Computed values

Calculations on Pb2ZnTeO6 [R-3] with DFT (r2SCAN) yield a calculated density of 9.07 g/cm3, an E_hull (compound itself excluded from the hull) of 33 meV per atom and a cohesive energy of 3.94 eV per atom. With DFT (PBE), we obtain for strontium monobromide [#225] a volume per atom of 33.6 Å3/atom. Calculations on Y7Te8Br5 [#8] with r2SCAN+rVV10 yield a calculated density of 4.51 g/cm3, an E_hull (compound itself excluded from the hull) of 66 meV per atom and a cohesive energy of 4.66 eV per atom. Calculations on La4Cu2O4Se3 [#166] with r2SCAN+rVV10 yield a ΔH_f of -2.66 eV per atom. Calculations on LiCo3O5 [Cmcm] with r2SCAN+U yield a calculated density of 5.14 g/cm3 and an E_hull (compound itself excluded from the hull) of 173 meV per atom. With PBEsol+U+V (U and V by linear response), we obtain for MnPaF7 [#74] (element: Mn) a largest magnetic moment on any atom calculated with PBEsol+U+V of 4.10 μB. With DD-r2SCANH, we obtain for potassium closo-dodecaborate [#202] a calculated bandgap of 8.66 eV. With DFT (r2SCAN), we obtain for L12 Mn3Ge [#221] a ΔH_f of -0.13 eV per atom. With DFT (r2SCAN), we obtain for B3O4F [#43] a ΔH_f of -2.58 eV per atom. With DFT (r2SCAN), we obtain for Rb3SbAs6 [#146] a magnetic moment of 0.00 μ_B/atom. Calculations on Cs2Mn4F13 [#1] with DFT (PBE) yield a highest magnetic moment on any atom of 3.70 μB, a magnetic polarization J of 0.60 T and a min(E_non-FM) − E_FM of 2 meV per magnetic atom. With DFT (r2SCAN), we obtain for Ca2LuF7 [#15] a magnetic moment of 0.00 μ_B/atom.